crystal; space group; case; functional; remark; result
SiBr on Si-precovered (17.6 nm⁻²), Si-terminated C54-TiSi2(111); -; supercell area of 1.36 nm²; RPBE//rev-vdW-DF2; "the same calculation in rev-vdW-DF2 missed its lab check on clean surfaces; the surface itself rearranges; the layer rearranges into a lower form than its reference; the layer has a lower arrangement that the search missed; the search may have missed a lower arrangement of the layer"; "formation energy (against SiH4(g), HBr(g) and H2(g)) -1.24 eV; change in adsorption energy from the clean surface (positive if weaker) -0.73 eV"
amorphous InGaZnO4 of low density (5.53 g/cm³); -; "O atom (bonded to 2 In, 1 Ga and 1 Zn; 2.50 Å from the defect) at an O vacancy holding two H (charge +2; as one H on metal and a hydroxyl; the missing O was bonded to 4 In; nearest metals In at 2.3 Å, In at 2.3 Å, In at 2.3 Å, In at 2.6 Å and Ga at 3.6 Å)"; DFT-r2SCAN; "not checked against measurements; a learned potential made the glass; without the cell's charged background, about 0.2 eV higher per unit of positive charge; with the core hole its sign may differ"; "initial-state O 1s binding-energy shift (relative to its element's mean in the defect-free film) 0.59 eV; initial-state O 1s binding-energy shift (relative to the same atom without the defect) 0.10 eV"
cubic diamond (C); -; C vacancy paired with a substitutional As atom (V_C–As_C), charge +1, spin 1, about D3d symmetry, nucleus: As with 6 C at 2.02 Å, part of the defect, 2.02 Å from the atom with the most spin; PBEsol on HSE06 geometries; -; "quadrupole coupling eQVzz/h of ⁷⁵As 59.0 MHz; net spin on the atom (in its Voronoi cell) 0.025 electrons"
gas-phase abstraction Ru(C2H5)Cp(CO)2 + CH3 → Ru(CH3CH)Cp(CO)2 + CH4; -; -; r²SCAN-D4//ωB97X-D3(BJ); the same calculation in ωB97M-V missed its lab check on transition metals' reaction enthalpies; reaction enthalpy at 298 K -37.5 kJ/mol
hexagonal 2H-WS2 (P63/mmc) with S sites 1.56% occupied by P (5.7×10²⁰ dopants/cm³); -; layered bulk crystal, periodic neutral dopants, pristine r2SCAN+rVV10 cell, no SOC; LAK on r²SCAN+rVV10 geometries; not checked against measurements; number of free holes per dopant 1
hydroxylated (101) face of α-cristobalite SiO2 with 4.9 OH nm⁻² present as single silanols; -; "band of the Si-O stretch of OH bonded to Si (mixed with the motion of the slab's own bonds; 2 modes per cell) at the reacting site before the step Hf-O-H* + SiCl4 → Hf-O-SiCl3* + HCl (earlier: HfCl4 binds at O-H and loses Cl as HCl, then H2O replaces the grafted group's Cl with OH, releasing HCl (three times)), 1.6 nm² surface cell"; r²SCAN+rVV10; not checked against measurements; infrared intensity (per cell, field normal to the surface) 110 km/mol
cleavage of iodine from surface-bound MoI2, with MoI and I both staying adsorbed, on Mo3Si(110) terminated by silicon; -; -; harmonic transition-state theory on RPBE//rev-vdW-DF2; -; "log10 of the forward rate constant in s⁻¹ (200 °C) 9.2; log10 of the forward rate constant in s⁻¹ (300 °C) 9.8; log10 of the forward rate constant in s⁻¹ (400 °C) 10.2; log10 of the backward rate constant in s⁻¹ (300 °C, per site at unit coverages) 11.3"
SiMe3(NHSiMe3) adsorbed on a free monolayer of MoS2; -; coverage 0.72 × 10¹⁴ cm⁻², molecular state; ωB97M-V//r²SCAN+rVV10; not checked against measurements; adsorption energy (negative if bound) -0.65 eV
surface reaction SiH3Br_ads → SiH3_ads + Br_ads on single-crystal Mo(111); -; -; optB88-vdW//rev-vdW-DF2; not checked against measurements; reaction energy (each species adsorbed separately) -2.04 eV
cerium oxide CeO2; Fm-3m, No. 225; C1 (fluorite) structure, fully relaxed tensile deformation in the [111] direction; DFT-r2SCAN; -; "transverse strain (along [1-10], at 15% tensile strain) -3.8 %; transverse strain (along [1-10], at 17.5% tensile strain) -4.1 %; transverse strain (along [1-10], at 20% tensile strain) -4.4 %"
the gas-phase reaction Al(CH3)3 + cyclo[CH2SiH2CH2SiH2] → Al(CH2SiH2CH2SiH2CH3)(CH3)2; -; "second reactant: a molecular model of a carbosilane ring of two Si; surface modeled: a low-k organosilicate"; transition-state theory with Eckart tunneling on ωB97M-V//ωB97X-D3(BJ); not checked against measurements; "log10 of the rate constant in cm³ molecule⁻¹ s⁻¹ (100 °C, high-pressure limit) -28.5; log10 of the rate constant in cm³ molecule⁻¹ s⁻¹ (200 °C, high-pressure limit) -25.7; log10 of the rate constant in cm³ molecule⁻¹ s⁻¹ (300 °C, high-pressure limit) -23.8; log10 of the rate constant in cm³ molecule⁻¹ s⁻¹ (400 °C, high-pressure limit) -22.5"
gas-phase dissociative ionization e⁻ + SiF2(SMe) → SiF2 + SMe⁺ + 2 e⁻; -; -; CCSD(T)//ωB97X-D3(BJ); not checked against measurements; thermochemical threshold energy at 0 K 10.81 eV